With LAK on r²SCAN geometries, we obtain for a Ga atom (bonded to 5 O; 3.47 Å from the defect) at an O vacancy (charge 0; the missing O was bonded to 2 In and 2 Zn; nearest metals Zn at 1.5 Å, Zn at 1.9 Å, In at 1.9 Å, In at 2.4 Å and Ga at 3.5 Å) in amorphous InGaZnO₄ quenched at 270 K/ps (remark: such values missed their lab check; a learned potential made the glass) a ⁷¹Ga NMR quadrupolar coupling parameter C_Q of 23.2 MHz.